Compound  Case  Functional  Remark  Result
7-cation-layer α-Al2O3(0001) slab (corundum, R-3c) in vacuum  hkl for a, b, c = 4.8, 4.8, 13.0 Å, (2×2) lateral supercell, no adsorbates, 2 Ca_Al and 1 V_O in each 78 Å² surface cell, dopants in cation layer 1  r2SCAN+rVV10  not checked against measurements  solution energy (taking up rock-salt CaO and giving off corundum) 0.487 eV per Ca; change in vacuum-level offset upon doping (face nearer the dopants minus far face) 1.21 eV
freestanding anatase-phase (I41/amd) TiO2 nanosheet with (101) faces and 6 cation layers  dopants in the second cation layer: 1 Ca for Ti and 1 O vacancy in a bare 2×1 cell of 39 Å²  one-shot HSE06 on r2SCAN+rVV10 orbitals and geometries  not checked against measurements  solution energy (taking up rock-salt CaO and giving off rutile TiO2) 1.189 eV per Ca
free-standing wurtzite (P6_3mc) ZnO(10-10) slab with 6 cation layers  1 Ca (on Zn) per 34 Å² 2×1 cell, clean faces, dopants in the first cation layer  PBEsol on r2SCAN+rVV10 geometries  not checked against measurements  solution energy (taking up rock-salt CaO and giving off wurtzite ZnO) 0.087 eV per Ca; change in vacuum-level offset upon doping (face nearer the dopants minus far face) -1.96 eV